Computed values

compound & symmetry & case & functional & remark & result \\
\hline
Sr2Cu & I4/mcm & - & LDA & doubtful: it includes the strain energy of another functional's geometry & energy of formation 0.1 eV per atom \\
AuInTe$_2$ & P1 & - & r2SCAN+D3(BJ) & - & mean electron mass 0.36 electron masses \\
Ga$_4$Te$_3$SSe$_2$ & Cm & - & PET-OMat-S (machine-learned potential) & - & shear modulus (Hill average) 10.96 GPa; Young's modulus (Hill average) 27.93 GPa; highest zone-centre vibration of the computed cell 316.8 cm⁻¹; Poisson's ratio (Hill average) 0.274; longitudinal speed of sound in a polycrystal 2.877 km/s; transverse speed of sound in a polycrystal 1.606 km/s \\
In$_2$SnS & I$\bar{4}$2d & +1.5% isotropic strain within the (001) plane & mBJ & doubtful: the gap is so narrow that the bands may be crossed or inverted & theoretical smallest direct gap 0.100 eV \\
CuHg$_2$GaSe$_4$ & I$\bar{4}$ & - & PBEsol & - & energy of formation -0.3 eV per atom \\
ScAgZn$_2$ & Fm$\bar{3}$m & - & rSCAN & - & density of states within about 0.2 eV of the Fermi level 0.358 states/eV per atom; mean Fermi velocity 6.198 10⁵ m/s \\
CdI2-type HfS$_2$ & - & uniaxial strain ∥ [11$\bar{2}$0]: -1.5% & BEEF-vdW & - & energy relative to the unstrained cell 2.262 meV/atom; uniaxial stress, positive in tension -1.958 GPa \\
Zr4SiC2S & P-6m2 & - & PET-OMat-S (machine-learned potential) & - & shear modulus (Hill average) 91.91 GPa; Young's modulus (Hill average) 229.2 GPa; elastic constant C11 255.7 GPa; elastic constant C12 87.36 GPa; elastic constant C13 103.4 GPa; elastic constant C33 261.6 GPa \\
AuCu I & - & uniaxial strain ∥ [110]: +1% & PBEsol & - & lowest optical phonon at the zone centre (negative if imaginary) 145.7 cm⁻¹ \\
HP1-SiS$_2$ & - & uniaxial strain ∥ [010]: +1.6% & HSE06+BSE & - & binding energy of the lowest direct exciton 0.734 eV; refractive index at 589 nm with excitons 2.316 \\
Ta$_2$NbSi & Ama2 & -0.5% isotropic strain within the (010) plane & PBEsol & - & density of states within about 0.2 eV of the Fermi level 1.103 states/eV per atom; energy relative to the unstrained cell 0.807 meV/atom; mean in-plane stress, positive in tension -1.626 GPa \\
SnGe$_4$SiN$_8$ & R3m & - & PBEsol & - & mean electron mass 0.42 electron masses \\